Calculated properties

Compound & Space group & Theory & Remark & Result \\
\hline
GeSbS & Pnna & HSE06 + spin-orbit coupling & - & undoped electrical conductivity over relaxation time along the a axis at 900 K 4.7e-05 ×10¹⁸ per Ω m s; conductivity-to-relaxation-time ratio (undoped, b direction, 900 K) 6.1e-05 ×10¹⁸ per Ω m s; σ$_{c}$/τ (undoped, 900 K) 6.3e-05 ×10¹⁸ per Ω m s \\
WMo2Te2Se4 & P3m1 & r2SCAN + spin-orbit coupling & The undoped crystal's own electrons and holes change the coefficient by 10 μV/K or more up to 10¹⁹ per cm³ at 600 K and up to 10²⁰ at 900 K, and the second set's often at heavier doping and lower temperature too. Those values, of which some even have their sign reversed, hang on the gap, and on giving electrons and holes the same relaxation time. r2SCAN usually makes a gap too narrow. HSE06 gives these bands a gap of 0.69 eV & σ$_{c}$/τ (undoped, 300 K) 1.2e-08 ×10¹⁸ per Ω m s; σ$_{c}$/τ (undoped, 600 K) 0.00022 ×10¹⁸ per Ω m s; σ$_{c}$/τ (undoped, 900 K) 0.0090 ×10¹⁸ per Ω m s \\
AgV3O8 & P21/m & HSE06 + spin-orbit coupling & - & relaxation-time-normalized electrical conductivity of the undoped crystal at 900 K 4.9e-05 ×10¹⁸ per Ω m s \\
MoWS$_{4}$ & P$\bar{3}$m1, #164 & HSE06 + spin-orbit coupling & - & undoped electrical conductivity over relaxation time along the a axis at 600 K 2.4e-05 ×10¹⁸ per Ω m s; σ$_{c}$/τ (undoped, 600 K) 1.5e-06 ×10¹⁸ per Ω m s; σ$_{c}$/τ (undoped, 900 K) 0.00025 ×10¹⁸ per Ω m s \\
Nb$_{2}$SrO$_{4}$ & Pbcm, #57 & HSE06 + spin-orbit coupling & - & undoped electrical conductivity over relaxation time along the a axis at 900 K 6.6e-05 ×10¹⁸ per Ω m s; conductivity-to-relaxation-time ratio (undoped, b direction, 900 K) 6e-05 ×10¹⁸ per Ω m s; σ$_{c}$/τ (undoped, 900 K) 6.7e-05 ×10¹⁸ per Ω m s \\
CuInSe2 & P-4m2 & HSE06 + spin-orbit coupling & - & relaxation-time-normalized electrical conductivity of the undoped crystal at 600 K 0.0078 ×10¹⁸ per Ω m s; relaxation-time-normalized electrical conductivity of the undoped crystal at 900 K 0.11 ×10¹⁸ per Ω m s \\
Ag$_{3}$SbS$_{4}$ & Pmn2$_{1}$, #31 & HSE06 + spin-orbit coupling & - & relaxation-time-normalized electrical conductivity of the undoped crystal at 600 K 3.6e-05 ×10¹⁸ per Ω m s \\
TiFeTe & F$\bar{4}$3m, #216 & HSE06 + spin-orbit coupling & - & relaxation-time-normalized electrical conductivity of the undoped crystal at 900 K 0.00014 ×10¹⁸ per Ω m s \\
AgYSrSe$_{3}$ & Cmcm, #63 & HSE06 + spin-orbit coupling & - & undoped electrical conductivity over relaxation time along the a axis at 900 K 1.8e-05 ×10¹⁸ per Ω m s; conductivity-to-relaxation-time ratio (undoped, b direction, 900 K) 7.9e-06 ×10¹⁸ per Ω m s; σ$_{c}$/τ (undoped, 900 K) 9.2e-06 ×10¹⁸ per Ω m s \\
Hg2GeSiAs4 & I-4 & HSE06 + spin-orbit coupling & - & undoped electrical conductivity over relaxation time along the a axis at 300 K 0.054 ×10¹⁸ per Ω m s; undoped electrical conductivity over relaxation time along the a axis at 600 K 0.41 ×10¹⁸ per Ω m s; undoped electrical conductivity over relaxation time along the a axis at 900 K 1.1 ×10¹⁸ per Ω m s; σ$_{c}$/τ (undoped, 300 K) 0.10 ×10¹⁸ per Ω m s; σ$_{c}$/τ (undoped, 600 K) 0.64 ×10¹⁸ per Ω m s; σ$_{c}$/τ (undoped, 900 K) 1.5 ×10¹⁸ per Ω m s \\
bismuth selenide & P2$_{1}$/m, #11 & HSE06 + spin-orbit coupling & - & conductivity-to-relaxation-time ratio (undoped, most conductive direction, 300 K) 2.3e-05 ×10¹⁸ per Ω m s; undoped conductivity-to-relaxation-time ratio in the second most conductive principal direction at 300 K 1.7e-05 ×10¹⁸ per Ω m s; intrinsic conductivity per relaxation time σ/τ at 300 K along the least conductive axis 8.7e-06 ×10¹⁸ per Ω m s \\
AuLaSrS$_{3}$ & Cmcm, #63 & r2SCAN + spin-orbit coupling & - & relaxation-time-normalized electrical conductivity of the undoped crystal at 900 K 4e-05 ×10¹⁸ per Ω m s \\
In$_{2}$CuAsS$_{2}$ & I$\bar{4}$m2, #119 & HSE06 + spin-orbit coupling & - & relaxation-time-normalized electrical conductivity of the undoped crystal at 600 K 0.011 ×10¹⁸ per Ω m s; relaxation-time-normalized electrical conductivity of the undoped crystal at 900 K 0.16 ×10¹⁸ per Ω m s \\
GeAs2-type silicon diphosphide & - & r2SCAN + spin-orbit coupling & - & undoped electrical conductivity over relaxation time along the a axis at 600 K 5.9e-06 ×10¹⁸ per Ω m s; conductivity-to-relaxation-time ratio (undoped, b direction, 600 K) 5.5e-06 ×10¹⁸ per Ω m s; σ$_{c}$/τ (undoped, 600 K) 3.3e-05 ×10¹⁸ per Ω m s \\
MoW$_{3}$S$_{8}$ & P$\bar{6}$m2, #187 & r2SCAN + spin-orbit coupling & The undoped crystal's own electrons and holes change the coefficient by 10 μV/K or more up to 10¹⁸ per cm³ at 900 K, and the second set's often at heavier doping and lower temperature too. Those values hang on the gap, and on giving electrons and holes the same relaxation time. r2SCAN usually makes a gap too narrow & σ$_{c}$/τ (undoped, 600 K) 0.00012 ×10¹⁸ per Ω m s; σ$_{c}$/τ (undoped, 900 K) 0.0052 ×10¹⁸ per Ω m s \\
Hg$_{5}$Te$_{4}$S & R3m, #160 & r2SCAN + spin-orbit coupling & The undoped crystal's own electrons and holes change the coefficient by 10 μV/K or more up to 10¹⁹ per cm³ at 300 K, up to 10²⁰ at 600 K and up to 10²⁰ at 900 K, and the second set's often at heavier doping and lower temperature too. Those values, of which some even have their sign reversed, hang on the gap, and on giving electrons and holes the same relaxation time. r2SCAN usually makes a gap too narrow & σ$_{c}$/τ (undoped, 300 K) 0.31 ×10¹⁸ per Ω m s; σ$_{c}$/τ (undoped, 600 K) 0.82 ×10¹⁸ per Ω m s; σ$_{c}$/τ (undoped, 900 K) 1.4 ×10¹⁸ per Ω m s \\